DFT results

crystal & method & result \\
\hline
a Σ5(310) grain boundary in Mo with C in hole 1 and C for its tight atom & PET-MAD (a learned potential) & segregation energy per defect -1.38 eV; boundary energy -1.17 J/m²; excess volume 0.980 Å \\
a Σ5(210) grain boundary in Co with B in hole 1 & LDA (VASP) & segregation energy per defect -2.39 eV; boundary energy -1.33 J/m² \\
Σ27(552) grain boundary in Mo with O in hole 2 and its roomy atom taken out and its tight atom taken out & PET-MAD (a learned potential) & segregation energy per defect -1.39 eV; excess volume 0.776 Å \\
Σ11(332) grain boundary in Mo with a vacancy at its most open atomic site & r²SCAN & segregation energy per defect -3.01 eV; boundary energy 1.95 J/m²; excess volume 0.239 Å; specific resistance 0.8682 fΩ m² \\
Co Σ5(310) GB + V_Co (tight site) & PET-MAD (a learned potential) & segregation energy per defect -1.49 eV; boundary energy 1.76 J/m²; excess volume 0.0725 Å \\
a Σ5(310) grain boundary in W with B in hole 1 and B in hole 3 & PET-MAD (a learned potential) & segregation energy per defect -2.47 eV; excess volume 0.776 Å \\
Σ11(113) grain boundary in Ir with substitutional P at the loose site & LDA (VASP, on a learned potential's structure) & segregation energy per defect -1.39 eV; boundary energy -1.20 J/m² \\
2-fold supercell of the (11$\bar{2}$4) grain boundary in ruthenium with carbon replacing the host atom at the compact site & PET-MAD (a learned potential) & segregation energy per defect 1.65 eV; excess volume 0.496 Å \\
a Σ3(111) grain boundary in Mo with S for its tight atom & LDA (VASP, on a learned potential's structure) & segregation energy per defect -2.20 eV; boundary energy -0.0488 J/m² \\
Σ13(510) W GB with S_i at site 1 (2× cell) & r²SCAN (our DFT code, relaxing) & segregation energy per defect -3.85 eV; excess volume 0.419 Å; specific resistance 1.095 fΩ m² \\
Mo Σ13(320) GB with co-segregated interstitial S (site 1) and interstitial C (site 2) & r²SCAN (our DFT code, relaxing) & segregation energy per defect -2.42 eV; excess volume 0.551 Å; specific resistance 1.114 fΩ m² \\
Cu Σ11(113) GB + O_i (site 1) + O_i (site 2) in a ×2 cell & PET-MAD (a learned potential, grain ang: 16, relaxed ang: 12) & segregation energy per defect -0.654 eV; boundary energy -0.641 J/m²; excess volume 0.882 Å \\